Q: What does r²SCAN on HSE06 geometries give for a Zn-for-Ga substitution neighboring the As vacancy in GaAs (charge +1, spin 1/2, about Cs symmetry, nucleus: Ga with 3 As at 2.45 to 2.46 Å, with the most spin) (remark: this charge is never the stable one; the isotropic part lacks core polarization; in a test radical the isotropic part was over 25% off the all-electron value)?
A: The ⁶⁹Ga isotropic hyperfine coupling is 778 MHz and the ⁶⁹Ga anisotropic hyperfine parameter b (A∥ = a + 2b) is 71.4 MHz.

Task: estimate the r²SCAN+rVV10 result for a bilayer of GaSe-type Ga2SeTe (Se-Ga-Ga-Te from the bottom) on SnSe2 with its upper layer shifted 1/6 of the cell's long diagonal from AbC CaaC stacking (bottom-to-top lettering, capital letters mark anions, one common strained lattice for all layers, AbC AbbA registry at 1/3) (remark: not checked against measurements).
Answer: energy relative to AbC AbbA stacking 53.67 meV per unit cell, interlayer gap Δz between the interfacial atomic planes 3.607 angstrom and Δφ (electrostatic potential in vacuum, above minus below) 400.2 mV